First-principles data

compound & space group & case & functional & computed energy band gap [eV] \\
\hline
monoclinic ZrPtSSe$_{3}$ & Pm, no. 6 & nanosheet, 2 layers & MS1 & 0.77 \\